Computed values

| crystal | symmetry | system | functional | remark | result |
|---|---|---|---|---|---|
| amorphous Al2O3 with 7.2 F per nm² | - | reaction Al(OCH3)3* → Al vacancy + Al(OCH3)3(g) at a top Al atom (originally bonded to 2 O and 2 F), 1.11 nm² cell | RPBE//r²SCAN+rVV10 | not checked against measurements; a state may be metastable; one patch of a glass that a learned potential made; the surface is metastable, as it has a lower form | desorption energy of the etch product 1.28 eV |
| free pair of neutral iodine and cesium atoms | - | lowest-energy state found, with respect to the isolated atoms | scalar-relativistic CCSD(T) | not checked against measurements | interaction energy (0.8 Å apart) 824.3 eV; interaction energy (0.9 Å apart) 534.8 eV; interaction energy (1 Å apart) 353.4 eV; interaction energy (1.1 Å apart) 241.0 eV; interaction energy (1.2 Å apart) 168.8 eV; interaction energy (1.3 Å apart) 120.6 eV |
| 2H-molybdenum diselenide | - | interstitial aluminum, growth conditions chosen to minimise the dopant's formation energy, Al chemical potential -0.82 eV referenced to the element | r²SCAN+rVV10 with HSE06 band edges | a lower state may be missing; not checked against measurements | formation energy with Fermi level at valence band top (charge +2) 1.40 eV; formation energy with Fermi level at valence band top (charge +1) 1.80 eV; formation energy with Fermi level in mid gap 2.49 eV |
| antipolar orthorhombic (Pbca) ZrO2 with Y on 6.25% of the cation sites and compensating vacancies on 1.56% of the O sites | - | clamped to the polar phase's (111) plane at -2% biaxial strain, in its own lowest orientation, one quasi-random Zr30Y2O63 cell | r²SCAN+rVV10 | - | volume per cation site 33.29 Å³; mean in-plane stress (positive if tensile) -7.6 GPa |
| outward diffusion of H at the Ru/Si-terminated CsCl-type RuSi(110) surface | - | H coverage 1.4 nm⁻², lowest-energy subsurface site (depth ≤ 2.15 Å) → lowest-energy adsorption site | BEEF-vdW on rescaled rev-vdW-DF2 geometries | not checked against measurements | overall barrier (without zero-point energy) 0.03 eV |
| structural model 2 of the Si(001)/SiO2 interface | - | Si dangling bond (backed by three Si, a model of the Pb1 centre) near the interface, 1.1 Å deep in Si, measured from interface 2 | HSE06 hybrid DFT | one site in one model; this method failed its lab check | effective correlation energy U (charge 0) 1.06 eV |
| Ni(iPr-dad)2 adsorbed on Ni/Si-terminated NiSi(111) | - | iPr-dad: 1,4-diisopropyl-1,4-diazabutadiene | rev-vdW-DF2 | this method missed its lab check on binding energies | harmonic free energy of adsorption at 10 Pa (200 °C) -0.21 eV; harmonic free energy of adsorption at 10 Pa (300 °C) 0.13 eV; harmonic free energy of adsorption at 10 Pa (400 °C) 0.46 eV |
| 4H-SiC (P63mc) with As on 0.781% of the C sites (3.8×10²⁰ cm⁻³) | - | periodic array of neutral dopants, site beside 4 Si (hexagonal), at the undoped r2SCAN lattice, site symmetry 3m, no spin-orbit coupling | r2SCAN meta-GGA | not checked against measurements; another form is close in energy, and other methods may prefer it | dopant scattering potential for electrons (rms matrix element times cell volume, between states 1.18 Å⁻¹ apart and 0.00 eV from the band edge) 130 eV Å³ |
| anatase TiO2 with 1 Zr for Ti in 8 formula units | - | (101) film at +2% biaxial strain, space group P1, the ideal anatase cell's axes | r²SCAN+rVV10 | this method missed its lab check; the cell is polar, so this may be a frozen ferroelectric's response; r2SCAN+rVV10 missed a lab check of how strain shifts anatase's soft mode | soft-mode frequency along a 113 cm-1; soft-mode frequency along b 128 cm-1; soft-mode frequency along c 292 cm-1; soft-mode share of the ionic permittivity along a 0.28; soft-mode share of the ionic permittivity along b 0.14; soft-mode share of the ionic permittivity along c 0.24 |
| CuCo2S4 | Fd-3m | r2SCAN structure | HSE06 + Boltzmann transport with a constant relaxation time | the same calculation in r2SCAN missed its lab check on Hall coefficients for a constant mean free path | ordinary weak-field Hall coefficient at 295 K (negative if electron-like) 8.03 ×10⁻¹⁰ m³/C |
| gas-phase reaction Cd(NEt2)2 → CdH(NEt2) + EtN=CHMe | - | - | ωB97M(2)//PBE0-D3(BJ) | not checked against measurements | reaction enthalpy at 298 K 58.3 kJ/mol |
| ferroelectric orthorhombic zirconia | - | gold atom occupying a zirconium lattice site | DD-RSH-CAM | - | distance from the Au atom to its nearest neighbour, O (charge -2) 2.08 Å; displacement of the Au atom from the lattice site (charge -2) 0.25 Å; distance from the Au atom to its nearest neighbour, O (charge -3) 2.07 Å; displacement of the Au atom from the lattice site (charge -3) 1.00 Å |